Simulation summary

ordered Sn0.5Si3.5Ge3C (space group Imm2), neutral Si vacancy (next to 2 C and 2 Ge), 32-site supercell; N12; density of states N(E) averaged over approximately EF ± 0.4 eV 0.244 states/eV per atom
CsCu4S3 (space group P4/mmm); DFT-PBEsol; density of states N(E) averaged over approximately EF ± 0.4 eV 0.502 states/eV per atom
CaCu2In (space group Pmma), neutral Ca vacancy, 32-site supercell; r2SCAN+D4; density of states N(E) averaged over approximately EF ± 0.4 eV 0.386 states/eV per atom
Pt12InSn3 (space group P4/mmm), substitutional Pd on the Pt site (site 1 of 5), 1 of 24 replaced; BEEF-vdW; density of states N(E) averaged over approximately EF ± 0.4 eV 0.451 states/eV per atom